DFT results

With r2SCAN shifted to the HSE06 gap, we obtain for Ca2V2O9 (C2/c, monoclinic) a refractive index at long wavelengths of 1.81, an electronic permittivity of 3.29, a refractive index at 589 nm of 1.85, a birefringence at long wavelengths of 0.084, a birefringence at 589 nm of 0.090 and a Abbe number of 29.
Calculations on AlBa2LiS4 (P2_1/m, monoclinic) with r2SCAN+rVV10 yield a bulk modulus of 48 GPa.
Calculations on K3YB2O6 (Pnnm, orthorhombic) with r2SCAN yield an elastic constant (C11) of 75.1 GPa, an elastic constant (C12) of 58.3 GPa, an elastic constant (C13) of 37.7 GPa, an elastic constant (C22) of 191 GPa, an elastic constant (C23) of 66.7 GPa and an elastic constant (C33) of 191 GPa.
Calculations on HfZrRhIr (F-43m) with r2SCAN yield an electrons per atom (filled shells, Hf 5d) of 2.9, a band centre from the Fermi level (filled shells, Hf 5d) of -3.46 eV, an electrons per atom (filled shells, Zr 4d) of 2.9, a band centre from the Fermi level (filled shells, Zr 4d) of -3.40 eV, an electrons per atom (filled shells, Rh 4d) of 8.4 and a band centre from the Fermi level (filled shells, Rh 4d) of -3.20 eV.
Calculations on Cr3AlMn2Se8 (R-3m, rhombohedral) with r2SCAN yield a magnetic moment of 1.36 μB/atom.
Calculations on TaO2Cl (Cmcm, orthorhombic) with r2SCAN yield a r2SCAN gap without the coupling of 2.71 eV.
Calculations on Mn6ScSi6 (P6/mmm, hexagonal) with r2SCAN yield a field gradient Vzz (Sc) of -0.62 ×10²¹ V/m², a field gradient's asymmetry (Sc) of 0.00, a quadrupole coupling size (Sc) of 3.29 MHz, a highest NQR line (Sc) of 0.706 MHz, a field gradient Vzz (Mn) of -6.14 ×10²¹ V/m² and a field gradient's asymmetry (Mn) of 0.66.
With HSE06, we obtain for NbCsSe3 (Cmc2_1, orthorhombic) a computed least direct gap of 0.51 eV, a computed band gap with spin-orbit coupling of 0.53 eV and a computed least direct gap with spin-orbit coupling of 0.53 eV.
Calculations on ScBa3Te5 (P6_3/mcm, hexagonal) with r2SCAN+rVV10 yield a shear modulus of 20.7 GPa, a Young's modulus of 52.0 GPa, a Poisson ratio of 0.26, a density of 5.90 g/cm³, a hydrostatic bulk modulus of 35.3 GPa and a universal anisotropy index of 0.05.
With r2SCAN, we obtain for TmAuIn (P-62m) a volume of 22.0 Å³/atom.
Calculations on La2Au4InGe3 (P-4m2) with r2SCAN yield a nearest neighbours (Au–Ge) of 2.50 Å, a nearest neighbours (Au–In) of 2.74 Å and a nearest neighbours (La–Ge) of 3.33 Å.
With HSE06, we obtain for MoLiO2 (C2/m, monoclinic) a computed band gap of 2.91 eV.